DFT results

In the lab, bulk PtSi (B31, Pnma) shows a band gap of 0 eV (a metal, no gap).
Q: What does HISS give for the orthorhombic PtSi(110) surface (Pnma, #62) (4.5 Å slab)?
A: The calculated band gap is 0.00 eV.

Q: What does r2SCAN give for the In3Ti(100) surface (I4/mmm, #139) (4.2 Å slab)?
A: The mean distance to the nearest neighbour is 2.912 Å, the distance between the film's outermost nuclei is 2.674 Å and the shortest distance between two atoms is 2.833 Å.

Task: estimate the LDA result for a neutral Zn interstitial in SrMg4AgZn2 (R-3m) (32-atom cell).
Answer: density of states within about 0.4 eV of the Fermi level 0.431 states/eV per atom

Task: estimate the HSE06 result for LiAl5S4Se4 (P-42m).
Answer: volume 22.8 Å³ per atom

Task: estimate the PBEsol result for AlVO4 (Cmcm) (remark: doubtful).
Answer: electron effective mass 2.27 electron masses

Q: What does r2SCAN give for an antimony-on-platinum substitution in Cu3Au-type Ni3Pt (sublattice concentration 1/8)?
A: The density of states within about 0.4 eV of the Fermi level is 1.038 states/eV per atom, the spin polarisation near the Fermi level is -68.81 %, the net spin moment of the cell is 20.75 μB and the largest spin moment on one atom is 0.873 μB.

Q: What does HSE12s give for Al2Ga2Mg (I4/mmm, #139) (remark: doubtful)?
A: The density of states within about 0.4 eV of the Fermi level is 0.242 states/eV per atom.

Task: estimate the LDA result for P3Ti5 (P63/mcm, #193).
Answer: density of states within about 0.4 eV of the Fermi level 0.882 states/eV per atom